{"formula": "transition state for O diffusion into Ir(111)", "case": "weakest-bound atom of a 10.3 atoms/nm² O adlayer (6 per supercell), between its preferred adsorption site and its preferred subsurface site in the top 2.15 Å, others still adsorbed", "xc": "rev-vdW-DF2", "remark": "the saddle leads to a state with a displaced host atom", "max. host atom displacement (combined effect of all O in the cell) [Å]": 1.55, "E_strain of the host lattice (whole cell, due to all O atoms) [eV]": 3.75}